r2SCAN+rVV10 gives a freestanding (001)-oriented HfO2 thin film 2 cation layers thick, cut from the ferroelectric orthorhombic Pca2_1 phase (c is the polar axis, F⁻ adsorption on the positive side and F-for-O substitution on the negative side, each at 1 per 26 Å², sides assigned from the as-cleaved polarization) (remark: not checked against measurements) a parent-crystal ΔE vs. bulk monoclinic (P21/c) of 44.8 meV per cation. rev-vdW-DF2 predicts that HCOO* on Ni(111) (in-plane cell area 0.85 nm²) (remark: not checked against measurements; a forced packing, past saturation) has an average formation energy ΔE_form per adsorbed species at 10.6 adsorbates/nm², with gaseous H2O, CH4 and H2 as references of 1.94 eV.